Computed values

Crystal  Case  Theory  Remark  Hf 4f7/2 BE (vs. E_vac of the adsorbate-free surface, one-point calibration to experiment) [eV]
amorphous HfO2 surface at a coverage of 6.7 OH per nm²  surface Hf atom (bonded to 6 O, and to N of the adsorbate; 3.2 Å below the adsorbate-free surface's top heavy atom) beside intact adsorbed SiH2(NMe2)2, adsorbate coverage of 0.84 per nm²  r2SCAN ΔSCF on r2SCAN+rVV10 geometries  its lab check passed, but had no case like this; one small patch, and a learned potential made the glass; its calibration, in a metal, may not carry over; less sure for a transition metal in a compound  20.82